DFT results

Compound	System	Theory	Remark	Distance from the attacked Ge to the leaving Se [Å]	Distance from the attacked Ge to the molecule's S [Å]	Distance from the molecule's S to the transferred H [Å]	Distance from the leaving Se to the transferred H [Å]
GeSe₂ glass	reaction Ge-Se + H2S → Ge-SH + H-Se of one molecule with one Ge-Se bond, post-reaction structure for one scissile bond (2.4 Å, chosen for a low TS), attacked Ge center bound to 4 Se, leaving-group Se to 2 Ge at 81° to the scissile bond	r2SCAN+rVV10	a learned potential made the glass	3.75	2.22	4.61	1.50